Calculations on the (010) surface of Pt2GeSi (Pmc21) (6.0 Å film) with DFT-PBEsol yield an E_vac − EF of 4.8 eV.
With DFT-PBE, we obtain for a free-standing 2D crystal of WTe₂ an E_vac − EF of 4.3 eV.
Calculations on a (100) slab of NiCu₅ (C2/m) (12.2 Å slab) with DFT-PBEsol yield an E_vac − EF of 5.0 eV.
Calculations on a (110) slab of BeCo₂Si (Fm3̄m) (9.4 Å slab) with DFT (LDA) yield an E_vac − EF of 5.4 eV.